Calculated properties

| Formula | Symmetry | Method | Formation energy [eV per atom] |
|---|---|---|---|
| Li3CrH3O | Immm | r²SCAN | -0.9 |
| Li2MnCrS4 | Pc | PBE | -0.8 |